- [GeCl₂(OH)₂]²⁻(aq), sawhorse geometry, spin singlet: ωB97M-V/SMD//B3LYP-D4 with no outer waters lowest Ge–Cl Wiberg bond index 0.34, Ge–Cl Wiberg bond index (highest value) 0.35, Ge–OH Wiberg bond index 0.68